Simulation summary

When CsNb3Sn5 (P6/mmm) is calculated with HSE06, the calculated VBM–CBM gap is 0.00 eV. We ran HSE06 on Be₃Ga₂Si₆O₁₈ (C222) and found that its calculated VBM–CBM gap is 6.31 eV.